Computed values

formula & system & theory & remark & result \\
\hline
dimer-reconstructed Si(100)-(2×1) surface with each dimer atom capped by one H & etch step (*Si)2SiCl2 + Cl(g) → (*Si)SiCl3 + *Si• (Cl• breaking the Si-Si back bond; once the site has reacted with 1 HCl), periodic surface cell, 1.18 nm² in area & r²SCAN+rVV10 & the radical is already chemically bound; without the halogen atom's spin-orbit coupling & zero-point vibrational energy correction to the adsorption energy before reaction 0.01 eV \\
low-cristobalite SiO2(101) with 4.9 single silanol groups per square nanometre & reaction O-Hf(C5H5)(NMe2)2* + MeOH → O-Hf(C5H5)(NMe2)(OMe)* + HNMe2 (co-reactant's ligand exchange; following O-H* + HfCp(NMe2)3 → O-Hf(C5H5)(NMe2)2* + HNMe2; the grafted Hf is bonded to one O of the surface), slab model with a 1.63 nm² lateral cell & r²SCAN+rVV10 & - & ΔE_ZPE of adsorption, prior to reaction 0.08 eV; zero-point vibrational energy (ZPVE) correction to the reaction energy between separated reactants and separated products 0.02 eV \\
clean (-111) facet of m-HfO2 & ligand transfer O* + Hacac → O-H* + acac*, which hands acac to a top Hf atom (originally bonded to 6 O), periodic surface cell, 1.31 nm² in area & r²SCAN+rVV10 & - & zero-point vibrational energy correction to the adsorption energy before reaction 0.01 eV; difference in zero-point vibrational energy between the product and the separated reactants 0.00 eV \\